orthorhombic SnRuMg (#47) (lattice fixed to that of MgRuGa) was studied in WC, where its density of states within about 0.2 eV of the Fermi energy equals 0.390 states/eV per atom and its average Fermi velocity equals 7.555 10⁵ m/s.

trigonal BiCaKI6 (#149) (-0.8% biaxial strain parallel to (0001)) was studied in HSE, where its theoretical E_g equals 3.65 eV.